Calculated properties

N-decorated V_O near the interface of amorphous Al2O3 on SnO(001), 1.1 Å into the amorphous Al2O3 from interface 1
functional: HSE06+D3(BJ)
remark: one site in one model; shallow levels aren't counted
equilibrium defect charge state across the full band gap of SnO: -1 e